Simulation summary

compound	method	result
film of body-centered tetragonal In (110) on scheelite CaWO₄ (001), lattice match 2	r2SCAN+rVV10	shortest distance across 2.70 Å; interface dipole 0.204 eV
film of cubic CdF₂ (110) on orthorhombic AlInN₂ (100) [wurtzite (11-20)]	r2SCAN+rVV10	work of separation 2.10 J/m²; shortest distance across 1.74 Å; interface dipole -1.56 eV